Simulation summary

[r²SCAN] ordered In0.5Ga1.5O3 in Cm, monoclinic, temperature: 300, carriers: electrons, doping: 19: longitudinal modulus, as AMSET was given it = 252 GPa
[r2SCAN, at 300 K with vibrations] Ca6 O8 Zr1 in Fm-3m, cubic: volume at 300 K with vibrations by r2SCAN = 14.68 Å³ per atom
[r²SCAN] Co2 Pt1 in Cmcm, orthorhombic: net moment = 1.4 μB/atom
[r2SCAN+rVV10] Al1 Br4 Cl2 Sc1 in C2, monoclinic, (111) slab: surface energy = 0.2 J/m2
[r²SCAN] Co3 O6 Y1 in C2/c, monoclinic: density = 5.60 g/cm³, energy above competing phases = 5 meV/atom, cohesive energy = 5.50 eV/atom
[r²SCAN] CuHgZnAlSe4 in I-4, temperature: 300: lattice thermal conductivity in its best direction at 300 K by the Boltzmann equation in r2SCAN = 2.38 W/(m K), mean lattice thermal conductivity with one isotope of each element at 300 K by the Boltzmann equation in r2SCAN = 2.21 W/(m K), share of the heat-carrying phonons' scattering that is by four-phonon collisions in r2SCAN at 300 K = 21 %, free path beyond which half of the heat is carried at 300 K by the Boltzmann equation in r2SCAN = 125.0 nm, lattice thermal conductivity along a at 300 K by the Boltzmann equation in r2SCAN = 2.38 W/(m K), lattice thermal conductivity along b at 300 K by the Boltzmann equation in r2SCAN = 2.38 W/(m K)
[Boltzmann equation in r2SCAN] As1 Ga1 Ge6 in I-42m, tetragonal, temperature: 300: mean lattice thermal conductivity in r2SCAN at 300 K = 35.5 W/(m K), lattice thermal conductivity in its worst direction at 300 K by the Boltzmann equation in r2SCAN = 33.33 W/(m K), ratio of the best direction's lattice thermal conductivity to the worst's at 300 K by the Boltzmann equation in r2SCAN = 1.10, mean width of the phonons, as a share of their frequency, at 300 K by the Boltzmann equation in r2SCAN = 0.48 %, share of the lattice thermal conductivity that is tunnelling between modes at 300 K by the Boltzmann equation in r2SCAN = 1.00 %
[r²SCAN] As2 Co2 Ni3 in Ibam, orthorhombic: density = 9.07 g/cm³, energy above competing phases = 110 meV/atom, cohesive energy = 4.27 eV/atom, states at Fermi level = 0.54 per eV per atom
[r2SCAN0] scandia in C2/m, monoclinic: calculated least direct gap = 6.91 eV, density = 3.85 g/cm³; vs lab value: Sc2O3 (Ia-3): band gap = 6.0 eV (approximate); Sc2O3 (cubic, Ia-3): density = 3.864 g/cm³ (298 K)
[r²SCAN] Dy6ReO12 in R-3: shear modulus = 52 GPa, Young's modulus = 141 GPa
[r2SCAN, from the Fermi surface] Bi1 Ge3 O8 in Immm, orthorhombic: mean plasma frequency = 2.48 eV
[r2SCAN+rVV10] PtTe4 in P4/m, (210) surface: work function = 4.7 eV